* trigonal Mn₆O in No. 162: PET-OMat-S (machine-learned potential) (remark: doubtful: it relaxed to a cell whose proportions differ from the given one's by over 8%; without LO-TO splitting) highest optical phonon frequency at Γ 302 cm⁻¹
* Ru2CuAl6 in C2/m, C2/m order: OFR2 density of states within about 0.4 eV of the Fermi energy 0.470 states/eV per atom